compound & symmetry & method & remark & average volume per atom [Å³/atom] \\
\hline
hexagonal BGaNP & P-6m2 & PBE+D3(BJ) & - & 15 \\
tetragonal MoO$_{6}$W & P4cc & CHGNet 0.3.0 (machine-learned potential) & doubtful & 15 \\